PBEsol gives cubic Ni3Al (Pm-3m) (L12, (111)[1-10] shear, remaining stress components relaxed to zero) a Ni-Al bond length (most elongated bond of this type) under a shear strain of 0% of 2.490 angstrom, a Ni-Al bond length (most elongated bond of this type) under a shear strain of 1.4% of 2.503 angstrom, a Ni-Al bond length (most elongated bond of this type) under a shear strain of 3.5% of 2.524 angstrom, a Ni-Al bond length (most elongated bond of this type) under a shear strain of 7% of 2.562 angstrom, a Ni-Al bond length (most elongated bond of this type) under a shear strain of 10.5% of 2.606 angstrom and a Ni-Al bond length (most elongated bond of this type) under a shear strain of 14% of 2.652 angstrom.